Computed values

According to hybrid DFT (HSE06), Ga5Al3P5As3 in P1 has a calculated widest DOS gap near the Fermi level EF of 1.173 eV and a calculated E_gap (HOMO-LUMO) of 1.173 eV.
According to DFT-LDA, BaSn2O3 in Pnna has a calculated widest DOS gap near the Fermi level EF of 0.885 eV and a calculated E_gap (HOMO-LUMO) of 0.885 eV.